Calculated properties

compound & space group & system & functional & remark & reduction of the lattice thermal conductivity at 300 K [%] & added thermal resistivity at 300 K [m K/kW] \\
\hline
4H-silicon carbide & - & aluminum at an interstitial site, 4H polytype, +3 charge state, defect concentration 1×10²⁰ cm⁻³, free-carrier scattering neglected, directionally averaged & PBEsol (partly with r²SCAN force constants) + T-matrix and Boltzmann transport & the same calculation in r2SCAN missed its lab check on dopants that give free carriers; the defect's scattering is probably a little low & 41 & 1.6 \\
ZnInGaO4 & R3m & Ge on In's site, ordered model, charge +1, no free-carrier scattering, 1e20 defects/cm³, averaged over directions & PBEsol (partly with r²SCAN force constants) + T-matrix and Boltzmann transport & the same calculation in r2SCAN missed its lab check on dopants that give free carriers; the defect's scattering is probably a little low; the real, disordered material conducts heat much less well; probably a little high, from the phonon mesh & 7.5 & 3.5 \\
diamond (carbon) & - & substitutional tin, 1 × 10²⁰ neutral defects per cubic centimeter & r²SCAN + T-matrix and Boltzmann transport & this method missed its lab check & 81 & 1.8 \\